Compound, Symmetry, System, Method, Remark, Result
Cs₅Hg₁₉ intermetallic, #87, -, DFT (PBEsol), -, density of states within about 0.4 eV of the Fermi level 0.410 states/eV per atom
calcium molybdenum nitride (Ca₂MoN₃), #2, -, MVS, -, mean electron effective mass 0.94 electron masses
ScAu₈Ag₂ intermetallic, #12, "(100)-oriented surface, 21.4 Å film", DFT (PBEsol), -, work function 4.50 eV
cadmium zinc sulfide (Cd₂Zn₃S₅), #5, -, HISS, -, calculated band gap 3.19 eV
Sc₂CoSiGe(010) surface, #12, 7.9 Å film, DFT-LDA, -, density of states within about 0.2 eV of the Fermi level 0.965 states/eV per atom
tantalum iron germanide (TaFeGe), #186, "(112̄0)-oriented surface, 8.1 Å film", DFT (PBEsol), doubtful, work function 4.64 eV
strontium magnesium antimonide (Sr₂MgSb₂), #36, -, DFT (PBEsol), -, elastic Debye temperature 216.2 K
Pt₅Cu intermetallic, #123, -, vdW-DF2, -, density of states within about 0.4 eV of the Fermi level 1.324 states/eV per atom
Mo2V2S3Se5, Pm, "Nb substituting for Mo (next to 4 S and 2 Se), 1 in 4", MVS, -, spin polarisation near the Fermi level -16.50 %; largest spin moment on one atom 0.813 μB
BiInSb2Te6, -, "As substituting for Te (next to 1 In and 2 Sb) in a sheet, 1 in 12", DFT-LDA, doubtful, net spin moment of the cell 0.958 μB
CaInClBr2, Cmcm, -, r2SCAN+SOC, -, mean electron effective mass 1.88 electron masses
HfPd₄Zn₅ intermetallic, #123, "(110)-oriented surface, 4.4 Å film", hybrid DFT (HSE06), doubtful: it includes the strain energy of another functional's geometry, surface energy 1.31 J/m²
Pb3CdSSe3, Imm2, "sheet, 2 layers", hybrid DFT (HSE06), -, mean electron effective mass 0.24 electron masses
2H-SiC, P63mc, "Cu substituting for Si, 1 in 36", DFT (r2SCAN), -, lattice constant a 3.080 Å; lattice constant c 5.056 Å; mean distance from the doped site to its 4 nearest neighbours 2.004 Å; change in volume per atom 0.452 %
CsSnGaF6, P1, "neutral F vacancy (site 2 of 6), 27-atom cell", DFT (PBEsol), -, mean outward shift of the defect site's first shell of neighbours -0.141 Å; largest shift of a host atom 0.278 Å
rhodium cobalt nitride (RhCo₃N), #221, "O_N defect, 1 in 8", DFT (PBEsol), -, density of states within about 0.4 eV of the Fermi level 1.217 states/eV per atom; spin polarisation near the Fermi level -49.25 %; net spin moment of the cell 46.22 μB; largest spin moment on one atom 1.604 μB
MgZr₅Zn₄ intermetallic, #123, "(101)-oriented surface, 13.0 Å film", DFT (PBEsol), -, density of states within about 0.2 eV of the Fermi level 0.846 states/eV per atom
Rb2TcCl2I4, C2/m, "(110) surface, 18.3 Å film", r2SCAN-L, doubtful: it includes the strain energy of another functional's geometry, surface energy 0.07 J/m²
scandium oxide (Sc₄O₅), #87, -, MACE-MPA-0 (machine-learned potential), -, volume 12.1 Å³ per atom
silver nickel telluride (AgNiTe₂), #166, -, PBEsol+DMFT, -, largest lasting moment of a d shell in the paramagnet 0.157 μB; largest instantaneous moment of a d shell 1.014 μB
Ta₄Nb intermetallic, #87, "(001)-oriented surface, 8.2 Å film", DFT (PBEsol), doubtful, density of states within about 0.2 eV of the Fermi level 0.761 states/eV per atom
Hf₂Sn₂S₅Te₃, #8, "neutral V_Te defect (4-fold site), 36-atom cell, from the pure elements", DFT-LDA, doubtful: it includes the strain energy of another functional's geometry, formation energy 0.77 eV
Ag2Te2Se, C2/m, "(100) surface, 13.8 Å film", hybrid DFT (HSE06), -, density of states within about 0.2 eV of the Fermi level 0.317 states/eV per atom
cadmium mercury zinc sulfide (CdHg₂ZnS₄), #121, "(100)-oriented surface, 14.3 Å film", DFT-LDA, -, electron affinity 5.63 eV